[PBEsol] YScGaN3 [I4mm]: density = 5.647 g/cm³, mean distance to the nearest neighbour = 2.129 Å, lattice constant a = 3.209 Å, lattice constant c = 14.02 Å, mean distance from the Ga site to its 6 nearest neighbours = 2.311 Å
[PBE+D3(BJ)] monoclinic W₂Sn₂S₃Se₅ [Pm, #6]: density = 6.974 g/cm³, mean distance to the nearest neighbour = 2.504 Å, lattice constant a = 6.686 Å, lattice constant b = 3.421 Å, lattice constant c = 11.41 Å, β of the conventional cell = 90.31 °
[PBE+D3(BJ)] monoclinic AlB₅N₃Sb₃ [C2, #5]: density = 3.689 g/cm³, mean distance to the nearest neighbour = 1.695 Å, lattice constant a = 8.820 Å, lattice constant b = 5.060 Å, lattice constant c = 9.976 Å, β of the conventional cell = 99.06 °
[PBEsol] In3ScAl2N6 [P31m]: density = 5.414 g/cm³, mean distance to the nearest neighbour = 1.984 Å, lattice constant a = 5.863 Å, lattice constant c = 5.433 Å, mean distance from the Sc site to its 4 nearest neighbours = 2.143 Å
[PBEsol] YSc3GaN5 [Cm]: density = 5.211 g/cm³, mean distance to the nearest neighbour = 2.179 Å, lattice constant a = 10.57 Å, lattice constant b = 3.187 Å, lattice constant c = 7.796 Å, β of the conventional cell = 118.1 °
[r2SCAN] zinc-blende InSb, biaxial ε∥ = +3%, (001) plane: density = 5.426 g/cm³, mean distance to the nearest neighbour = 2.867 Å, shortest distance from Sb to its first shell of neighbours = 2.867 Å, longest distance from Sb to its first shell of neighbours = 2.867 Å, strain normal to the (001) plane = -3.239 % [experiment: unstrained InSb (F-43m): density = 5.775 g/cm³ (298 K)]
[PBEsol] orthorhombic K₆SiTe [Pmmm, #47]: density = 1.497 g/cm³, mean distance to the nearest neighbour = 3.353 Å, lattice constant a = 6.176 Å, lattice constant b = 6.653 Å, lattice constant c = 10.53 Å, mean distance from the K site to its first shell of neighbours = 3.509 Å
[PBE] AlB2-type VB2 [P6/mmm]: density = 5.117 g/cm³, mean distance to the nearest neighbour = 1.920 Å, lattice constant a = 2.996 Å, lattice constant c = 3.028 Å, mean distance from the V site to its 12 nearest neighbours = 2.299 Å [experiment: density = 5.1 g/cm³ (AlB2 type, X-ray density), a = 2.998, c = 3.055 Å (C32 (AlB2 type))]
[PBEsol] monoclinic Cu₂STe [Cm, #8]: density = 5.920 g/cm³, mean distance to the nearest neighbour = 2.278 Å, lattice constant a = 6.449 Å, lattice constant b = 3.802 Å, lattice constant c = 6.874 Å, β of the conventional cell = 107.4 °
[PBE+D3(BJ)] hexagonal WReS₂Te₂ [P6̄m2, #187]: density = 9.577 g/cm³, mean distance to the nearest neighbour = 2.569 Å, lattice constant a = 3.242 Å, lattice constant c = 13.13 Å, mean distance from the W site to its 6 nearest neighbours = 2.428 Å
[PBE] trigonal YGaAlN₃ [P3m1, #156]: density = 5.733 g/cm³, mean distance to the nearest neighbour = 2.183 Å, lattice constant a = 3.164 Å, lattice constant c = 7.603 Å, mean distance from the Ga site to its 6 nearest neighbours = 2.195 Å
[PBE] rhombohedral WMo [R3̄m, #166]: density = 14.19 g/cm³, mean distance to the nearest neighbour = 2.725 Å, lattice constant a = 2.997 Å, lattice constant c = 12.63 Å, shortest distance from W to another atom = 2.725 Å
[PBE] orthorhombic ScNbGe₂ [Pmn2₁, #31]: density = 6.610 g/cm³, mean distance to the nearest neighbour = 2.641 Å, lattice constant a = 3.803 Å, lattice constant b = 7.070 Å, lattice constant c = 5.291 Å, mean distance from the Ge site to its 9 nearest neighbours = 2.748 Å
[PBE] orthorhombic Ca₂TiSnO₆ [Pmm2, #25]: density = 4.354 g/cm³, mean distance to the nearest neighbour = 2.026 Å, lattice constant a = 3.952 Å, lattice constant b = 7.863 Å, lattice constant c = 4.207 Å, mean distance from the Ca site to its 12 nearest neighbours = 2.859 Å
[rVV10] zinc-blende BP [F-43m]: density = 2.902 g/cm³, mean distance to the nearest neighbour = 1.980 Å, lattice constant a = 4.573 Å, shortest distance from B to another atom = 1.980 Å [experiment: density = 2.9 g/cm³ (cubic, 298 K), a = 4.538 Å (sphalerite, 298 K, low-temperature form)]
[LDA] cubic IrAgO₃ [Fd3̄m, #227]: density = 9.446 g/cm³, mean distance to the nearest neighbour = 2.028 Å, lattice constant a = 9.930 Å, mean distance from the Ir site to its 6 nearest neighbours = 1.925 Å